Calculated properties

At the DD-PBE0 on HSE06 geometries level, a complex of Al replacing Zn and an In vacancy in InGaZnO4 [P2/m] (Ga and Zn ordered in rows, charge -1, spin 1/2, on the In site with 6 O at a mean 2.19 Å, about Cs symmetry, nucleus: In with 6 O at 2.10 to 2.28 Å, 2.22 Å from the atom with the most spin, mean of 2 alike) (remark: the isotropic part lacks core polarization) shows a ¹¹⁵In isotropic hyperfine constant of -77.3 MHz and an axial hyperfine parameter b for indium-115 (with A∥ = a + 2b) of -2.12 MHz. At the r2SCAN on HSE06 geometries level, a vacancy of In in bixbyite In2O3 [Ia-3] (charge 0, spin 1/2, on the In site with 6 O at a mean 2.19 Å, about C2 symmetry, nucleus: In with 5 O at 2.05 to 2.21 Å, 3.16 Å from the atom with the most spin, mean of 2 alike) (remark: the isotropic part lacks core polarization) shows a ¹¹⁵In isotropic hyperfine constant of -8.71 MHz and an axial hyperfine parameter b for indium-115 (with A∥ = a + 2b) of 0.32 MHz.